cubic PdCuBe₄ [F4̄3m], compare: mixture by BEEF-vdW => formation energy in BEEF-vdW -0.265 eV per atom, spread of the formation energy over BEEF-vdW's ensemble 0.051 eV per atom, spread of the energy above the mixture of its competing phases 10 meV per atom, share of the ensemble in which it lies below the mixture of its competing phases 82 %
trigonal Pd₉Zn₃B [P3̄m1], compare: mixture by BEEF-vdW => formation energy in BEEF-vdW -0.354 eV per atom, spread of the formation energy over BEEF-vdW's ensemble 0.041 eV per atom, spread of the energy above the mixture of its competing phases 16 meV per atom, share of the ensemble in which it lies below the mixture of its competing phases 1 %
trigonal Sc₉Zr₄Re₂₃ [P31m], compare: elements by BEEF-vdW => formation energy in BEEF-vdW -0.310 eV per atom, spread of the formation energy over BEEF-vdW's ensemble 0.094 eV per atom
ZrAsP [Pnma], compare: mixture by BEEF-vdW => formation energy in BEEF-vdW -0.874 eV per atom, spread of the formation energy over BEEF-vdW's ensemble 0.154 eV per atom, spread of the energy above the mixture of its competing phases 62 meV per atom, share of the ensemble in which it lies below the mixture of its competing phases 20 %